DFT results

At the rev-vdW-DF2 level, the (001) monoclinic NaAsS2 surface (C2/c) (5.5 Å film) shows an ionization energy of 5.41 eV.

According to r2SCAN+D4, the (11-20) rhombohedral AlGa3P3Sb surface (R3m) (7.9 Å film) has an ionization energy of 5.29 eV.

According to DFT (LDA), the (11-20) surface of SrCuAs (P63/mmc) (6.3 Å film) has an ionization energy of 3.98 eV.

At the SG4 level, the (110) monoclinic PbAg2Br4 surface (C2/m) (8.5 Å film) shows an ionization energy of 6.00 eV.

According to MS-PBEl, a sheet of La2SeF2Cl2 (R-3m) (1 layer) has an ionization energy of 6.78 eV.

According to DFT-r2SCAN, a 2D sheet of CdI2-type cobalt(II) bromide (2 layers) has an ionization energy of 6.63 eV.

According to DFT-HSE06, the (11-20) rhombohedral RhCoF6 surface (R-3) (12.4 Å film) has an ionization energy of 9.00 eV.

At the DFT-HSE06 level, a 2D sheet of ordered GaSe0.5S0.5 shows an ionization energy of 6.47 eV.